Computed values

Calculations on ordered CdS₀.₇₅Se₀.₂₅ (No. 47) with SOGGA11 yield a bulk modulus B of 79 GPa.
Calculations on Ti substituting for Zr in MnFeZrSi2 (I-4m2) (1 in 5) with MACE-MPA-0 (machine-learned potential) yield a ΔE_sub of 0.72 eV.
Calculations on neutral Agᵢ in AgNiSr₃ (No. 2) (30-site supercell, all Δμ = 0 relative to the elemental phases) with r2SCAN+rVV10 yield a formation energy E_f of 0.22 eV.
With DFT (PBEsol), we obtain for Zr₄LaSe₈ (No. 166) a density of states N(E) averaged over approximately EF ± 0.4 eV of 0.401 states/eV per atom.